Calculations on the band of the bend of OH bonded to Si (mixed with the motion of the slab's own bonds; the higher in wavenumber of 2 such; one mode per cell) at the reacting site before the step O-H* + SiMe3Cl → O-SiMe2Cl* + CH4 on amorphous SiO₂ surface carrying 4.1 × 10¹⁴ OH/cm² (A_cell = 1.5 nm²) with DFT (PBEsol) (remark: not checked against measurements; one small patch, and a learned potential made the glass; less sure, as it couples to atoms that were held) yield an I_IR per cell (E ⊥ surface) of 76 km/mol.